monoclinic Bi3AsTe6 (Pm) | r²SCAN | formation energy: -0.2 eV per atom
monoclinic SnSc5Te5 (C2/m) | r²SCAN | formation energy: -1.3 eV per atom
monoclinic HgCsTe (C2/m) | r²SCAN | formation energy: -0.7 eV per atom
rhombohedral TaBSe (R-3m) | rev-vdW-DF2 | formation energy: -0.8 eV per atom